Crystal, Space group, Case, Functional, Remark, Result
intermetallic CrCo5Al4, "P4/mmm, tetragonal", -, HSE06, doubtful: it includes the strain energy of another functional's geometry, E_form -0.31 eV per atom
intermetallic NbFeIrAl, "F-43m, cubic", "(110) slab, 6.4-Å-thick slab", r2SCAN, -, calculated bandgap 0.00 eV
Ti2Ni-type Hf2Rh, -, -, HSE06, -, average DOS within approximately ±0.4 eV of the Fermi level 0.650 states/eV per atom
intermetallic Ba3Pb5, "Cmcm, orthorhombic", -, optB86b-vdW, -, average DOS within approximately ±0.4 eV of the Fermi level 0.508 states/eV per atom
ordered TiTa0.75Nb0.25C2, "C2/m, monoclinic", -, HSE06, -, bulk modulus 310 GPa
hafnium silicide (Hf3Si2), "P4/mbm, tetragonal", "Bi_Si, sublattice concentration 1/12", r²SCAN+rVV10, -, average DOS within approximately ±0.4 eV of the Fermi level 0.583 states/eV per atom
Sb6SeTe8, -, "neutral Va_Te (site 2 of 4) in a sheet, 30-atom supercell", vdW-DF3-opt2, -, valence band maximum below the vacuum level 5.04 eV
strontium copper arsenide (SrCu4As2), "P42/mnm, tetragonal", "neutral As_i, 28 atoms per supercell, pure elements as reference", PET-OMat-S (machine-learned potential), -, energy of formation 2.09 eV
ordered YP0.8Sb0.2, "R-3m, rhombohedral", "(11-20) slab, 8.0-Å-thick slab", HSE06, doubtful, E_vac − E_CBM 3.60 eV
ZnNbF6, P312, "(11-20) surface, 12.5 Å film", HSE06, -, average DOS within approximately ±0.2 eV of the Fermi level 0.568 states/eV per atom
intermetallic Au6Ag5Cu, "Immm, orthorhombic", -, r2SCAN, -, a-axis lattice constant 4.070 Å; lattice constant b 8.145 Å; c-axis lattice parameter 12.26 Å
Z phase (CrNNb), -, "Al_Cr, sublattice concentration 1/8", HSE06, -, substitution energy E_sub -0.63 eV
intermetallic Ti2Ni2Zn3, "R-3m, rhombohedral", -, HSE06, -, calculated bandgap 0.00 eV
Ag2HgS4Si, "Pmn21, orthorhombic", -, r²SCANh, -, calculated bandgap 1.61 eV
TiCo2NiSi2, Pmn21, "neutral Ni-on-Ti antisite, 24-atom cell, from the pure elements", HSE06, doubtful: it includes the strain energy of another functional's geometry, energy of formation 1.28 eV
intermetallic Sc2Fe3Cu, "P63/mmc, hexagonal", "(10-10) slab, 12.5-Å-thick slab", r²SCAN+rVV10, -, magnetic moment per atom 1.02 μ_B/atom
sodium thorium arsenide (Na2ThAs2), "P-3m1, trigonal", "(10-11) slab, 13.7-Å-thick slab", r2SCAN, -, E_vac − E_CBM 4.16 eV
rhodium germanide (Rh5Ge7), "I4mm, tetragonal", "Pb_Ge (site 1 of 3), sublattice concentration 1/21", HSE06, -, substitution energy E_sub 0.92 eV
intermetallic Mg4PdBi, "C2/c, monoclinic", -, PET-OMat-S (machine-learned potential), -, E_form -0.33 eV per atom
AsF2N, "Cmc21, orthorhombic", -, PBEsol+D3(BJ), -, volume per atom 14.4 Å³ per atom
ordered Cd0.5Zn0.5Se0.5Te0.5, "P1, triclinic", "neutral Va_Zn (site 2 of 4), 32-atom supercell", r2SCAN, -, "avg. 1NN radial relaxation around the defect (+ outward, − inward) -0.067 Å; largest displacement magnitude among host-lattice atoms 0.329 Å"
ordered In0.5Ga1.5NAs, "R3m, rhombohedral", -, PBEsol, -, a-axis lattice constant 3.633 Å; c-axis lattice parameter 37.17 Å; mass density 5.884 g/cc; average distance from each atom to its closest neighbor 2.173 Å; shortest nearest-neighbor distance 1.942 Å
B2Co8NiSi4, "I-42m, tetragonal", -, optB88-vdW, -, average DOS within approximately ±0.4 eV of the Fermi level 0.833 states/eV per atom
manganese germanide (Mn5Ge), "Cmmm, orthorhombic", "(100) slab, 7.4-Å-thick slab", PBEsol, doubtful, average distance from each atom to its closest neighbor 2.357 Å; z_max − z_min of the slab's atomic positions 5.802 Å; shortest nearest-neighbor distance 2.293 Å
Rh2Ni3, -, "(0001) film, about 10 Å thick ({111} on the underlying cubic axes), with Co for the outermost Ni", LDA, -, average DOS within approximately ±0.2 eV of the Fermi level 1.386 states/eV per atom; spin polarization near the Fermi level -24.17 %; maximum local spin moment 1.973 Bohr magnetons
intermetallic MgY2Ag, "P4/mmm, tetragonal", "(110) slab, 5.2-Å-thick slab", HISS, -, calculated bandgap 0.00 eV
intermetallic YHfNi2Al4, "Amm2, orthorhombic", "(010) slab, 6.1-Å-thick slab", r2SCAN, -, average distance from each atom to its closest neighbor 2.478 Å; z_max − z_min of the slab's atomic positions 4.463 Å; shortest nearest-neighbor distance 2.398 Å
Ge2STe, P21/m, -, HSEsol+SOC, -, calculated bandgap 0.73 eV
calcium zirconium tin nitride (Ca2ZrSnN4), "P2/m, monoclinic", -, r2SCAN, -, a-axis lattice constant 5.761 Å; lattice constant b 3.300 Å; c-axis lattice parameter 5.947 Å; mass density 5.403 g/cc; average distance from each atom to its closest neighbor 2.300 Å; β (conventional cell) 109.8 degrees
calcium scandium selenide (CaScSe2), "P4/mmm, tetragonal", "Na_Ca, sublattice concentration 1/8", LDA, doubtful: it includes the strain energy of another functional's geometry, substitution energy E_sub 1.14 eV
intermetallic WPt5Zn4, "P4/mmm, tetragonal", "(110) slab, 7.9-Å-thick slab", OFR2, -, average DOS within approximately ±0.2 eV of the Fermi level 0.490 states/eV per atom
beryllium zinc telluride (Be2ZnTe3), "Cc, monoclinic", "neutral Be_Zn, 36 atoms per supercell, pure elements as reference", r²SCAN+D4, doubtful: it includes the strain energy of another functional's geometry, energy of formation 0.24 eV